Computed values

Q: What does ωB97M-V without VV10//ωB97X-D3(BJ) give for gaseous In(vinyl)3 (name: trivinylindium) (remark: not checked against measurements)?
A: The electronic contribution to the mean static polarizability is 16.8 Å³.

Q: What does PBE0-D3(BJ)//ωB97X-D3(BJ) give for the gas-phase dissociative electron attachment e⁻ + Ta(NEt)I3 → TaI3⁻ + NEt (remark: not checked against measurements; the double hybrid and the other functionals disagree)?
A: The reaction threshold energy from thermochemistry at 0 K is 4.21 eV.

Q: What does PBEsol + a Boltzmann size-effect model give for LuPdAl in P-62m (J ∥ [-12-10] on (10-11), single crystal, Fuchs-Sondheimer-type diffuse surfaces with p = 0) (remark: not checked against measurements; its bulk resistivity comes from a calculation that missed its lab check; the lattice has imaginary phonons at 295 K in one or more functionals)?
A: The square-wire resistivity at 295 K and 5 nm linewidth is 69.8 micro-ohm cm, the square-wire resistivity at 295 K and 10 nm linewidth is 54.5 micro-ohm cm and the square-wire resistivity at 295 K and 20 nm linewidth is 46.5 micro-ohm cm.

Q: What does r²SCAN give for a Ga atom (bonded to 4 O; 3.17 Å from the defect) at an O vacancy holding two H (charge +2; as one H on metal and a hydroxyl; the missing O was bonded to 2 In and 1 Ga; nearest metals Ga at 1.8 Å, In at 2.3 Å, In at 2.4 Å, Ga at 3.2 Å and In at 3.4 Å) in amorphous InGaZnO4 of low density (5.24 g/cm³) (remark: not checked against measurements; a learned potential made the glass; without the cell's charged background, about 0.2 eV higher per unit of positive charge; with the core hole its sign may differ)?
A: The ΔEB(Ga 1s, initial state) with respect to the pristine-film Ga average is -0.32 eV and the initial-state chemical shift of the Ga 1s XPS binding energy from the same atom's defect-free value is 0.32 eV.

Q: What does optB88-vdW//rev-vdW-DF2 give for Al(CH3)2Cl2 on the Al/Sc-terminated (111) surface of Al3Sc (remark: the same calculation in rev-vdW-DF2 missed its lab check; some starts fell apart, so it may be short-lived)?
A: The formation energy ΔEf with respect to solid aluminum and gaseous CH4, HCl and H2 is -3.06 eV.

Task: estimate the r²SCAN-D4//ωB97X-D3(BJ) result for the gas-phase dissociation GaCl2(Me-amd) → GaCl2 + Me-amd (Me-amd: N,N'-dimethylacetamidinato) (remark: not checked against measurements).
Answer: D_0 3.90 eV

Task: estimate the r²SCAN result for O interstitial at the Σ27 boundary joining (1 -4 1) and (-11 -4 5) planes of two bcc Mo grains, asymmetric, misorientation 35.4° (MLFF-screened site, rank 46 out of 87 counting from the most stable, areal solute concentration 0.79 atoms/nm²) (remark: the solute changed the boundary's structure).
Answer: closest O-Mo approach 2.07 Å, Bader charge on the oxygen solute -1.24 e and Voronoi cell volume of the O solute 11.6 Å³

Task: estimate the rev-vdW-DF2 result for SiFCH3 adsorbed on Si-terminated Mo3Si(110) (remark: this method missed its lab check).
Answer: formation energy with CH4(g), SiH4(g), HF(g) and H2(g) as reference species -1.67 eV

Q: What does RPBE give for zinc oxide in P63mc (wurtzite, uniaxial tension along [10-10], all other stress components relaxed) (remark: not checked against measurements)?
A: The nominal tensile strain at the stress maximum is 18.1 %.

Task: estimate the DFT-LDA result for the 4-formula-unit SrTiO3 perovskite supercell with 1 Ba substituted for Sr ((001) film at -3% biaxial strain, space group Cmm2, pseudocubic axes a ≤ b, single domain at 0 K and fixed strain) (remark: the same calculation in r2SCAN+rVV10 missed its lab check; for one orientation of the dopants; the cell is polar, so this may be a frozen ferroelectric's response; omits the quantum motion that keeps real SrTiO3 non-polar).
Answer: ΔD/(ε0 ΔE) normal to the film between E = ±1 MV/cm 39.2, field-induced polarization perpendicular to the film at 1 MV/cm, for the stiffer field polarity 3.21 μC cm⁻² and out-of-plane energy storage density at 1 MV/cm (stiffer polarity) 1.59 J/cm³

Task: estimate the PBEsol at r²SCAN's lattice result for B on the Si site next to a C self-interstitial in 4H-silicon carbide (4H polytype, charge 0, Cs symmetry, local vibrational mode: the highest of 5, shared by the defect's B and C).
Answer: harmonic frequency ω 1351 cm^-1

Q: What does r²SCAN + a Boltzmann size-effect model give for L12 TiIr3 (J ∥ [10-1] on (111), single crystal, Fuchs-Sondheimer-type diffuse surfaces with p = 0) (remark: not checked against measurements; its bulk resistivity comes from a calculation that missed its lab check)?
A: The square-wire resistivity at 295 K and 5 nm linewidth is 29.2 micro-ohm cm, the square-wire resistivity at 295 K and 10 nm linewidth is 20.9 micro-ohm cm and the square-wire resistivity at 295 K and 20 nm linewidth is 16.6 micro-ohm cm.